[DFT (r2SCAN)] BaRu2BP in #107, 99Ru Mössbauer spectroscopy: δIS (Ru, rel. to Ru metal) = -0.25 mm/s, Ru quadrupole coupling constant = 0.96 mm/s, main component Vzz of the EFG tensor at Ru = 12.4 ×10²¹ V/m², EFG asymmetry parameter η at the Ru site = 0.17
[DFT (r2SCAN)] LaNiGe in #187: modulus of rigidity (G) = 25.9 GPa, modulus of elasticity = 71.0 GPa, transverse contraction ratio = 0.37, mass density = 7.03 g/cc, bulk modulus (K) = 91.4 GPa, universal elastic anisotropy (AU) = 0.33
[DFT (r2SCAN)] K3GaF6 in R-3: electron effective mass in the ab plane = 0.57 m_e, me*[001] = 0.56 m_e
[DFT (r2SCAN)] Ba3Mg4Pd4 in #71: CIE 1976 lightness = 77, a* coordinate in CIELAB color space = 1, b* value = 6, chroma in the CIE L*a*b* colour space = 7
[DFT (r2SCAN)] EuAuIn in #62: mean Bader atomic volume of europium = 21.1 Å^3, mean Bader atomic volume of gold = 30.1 Å^3, mean Bader atomic volume of indium = 24.0 Å^3
[r²SCAN+rVV10] alpha-NaOH in Cmcm: mean Bader atomic volume of sodium = 8.5 Å^3, mean Bader atomic volume of oxygen = 19.2 Å^3, mean Bader atomic volume of hydrogen = 2.9 Å^3
[r²SCAN+U] CaCu3V4O12 in #148: formation enthalpy = -2.11 eV per atom
[DFT (r2SCAN)] Ba2InAlO5 in #74: formation enthalpy = -2.81 eV per atom
[DFT (r2SCAN)] LaAu2Sn in #225: 5s orbital population per Sn atom (occupied states) = 1.6, centroid of the occupied Sn 5s PDOS (EF = 0) = -7.18 eV, 5p orbital population per Sn atom (occupied states) = 2.8, centroid of the occupied Sn 5p PDOS (EF = 0) = -2.85 eV
[DFT (r2SCAN)] Co3Ir2 in #12: real part of the relative permittivity at 633 nm = -4.1, ε2 at 633 nm = 33
[DFT (r2SCAN)] Fe2RuIr9 in P4/mmm, 99Ru Mössbauer spectrum: δIS (Ru, rel. to Ru metal) = -0.17 mm/s, Ru quadrupole coupling constant = -0.06 mm/s, main component Vzz of the EFG tensor at Ru = -0.74 ×10²¹ V/m², EFG asymmetry parameter η at the Ru site = 0.52
[DFT (r2SCAN)] YNbIr2Sb2 in #31: electron band mass = 0.75 m_e
[r²SCAN+U] FeNbO4 in #33: b-axis hole effective mass = 1.3 m_e, mh* along c = 1.6 m_e, a-axis hole effective mass = 5.4 m_e
[DFT (r2SCAN)] RbAg3Zn4F12 in #204: average volume per atom = 12.8 Å³/atom
[DFT (r2SCAN)] Y6AgIn3 in P21/m: 5p orbital population per In atom (occupied states) = 2.4, centroid of the occupied In 5p PDOS (EF = 0) = -1.87 eV
[DFT (r2SCAN)] Ti10BBi6 in #162: mean Bader atomic volume of titanium = 12.9 Å^3, mean Bader atomic volume of boron = 16.3 Å^3, mean Bader atomic volume of bismuth = 30.4 Å^3
[DFT (r2SCAN)] In5Sb in #189: mean Bader atomic volume of indium = 26.0 Å^3, mean Bader atomic volume of antimony = 31.4 Å^3
[DFT (r2SCAN)] Ca2Fe6P5 in #139: formation enthalpy = -0.61 eV per atom
[DFT (r2SCAN)] HgBrF5 in C2/c: Eg (r2SCAN, no SOC) = 2.31 eV
[r²SCAN+rVV10] C15H12ClNO5 in P-1: effective mass of electrons at an angle of 13° to [10−1] = 2.6 m_e, effective mass of electrons at an angle of 26° to [101] = 5.5 m_e
[DFT (r2SCAN)] ThRhGa in #189: magnitude of e²qQ/h at the Ga site = 23.4 MHz, maximum gallium nuclear quadrupole resonance (NQR) frequency = 11.8 MHz
[r²SCAN+U] CaMn2HfO6 in #146: magnitude of e²qQ/h at the Hf site = 1681 MHz, maximum hafnium nuclear quadrupole resonance (NQR) frequency = 360 MHz
[DFT (r2SCAN)] MgRhBi2 in P-3m1: absorption cross section per unit volume of a small sphere in water from 400 to 700 nm = 18 μm²/μm³, absorption cross section per unit volume of a small sphere in water from 700 to 1350 nm = 3.8 μm²/μm³
[r²SCAN+rVV10] RbI2 in #139: hole effective mass in the ab plane = 4.6 m_e, mh* along c = 0.31 m_e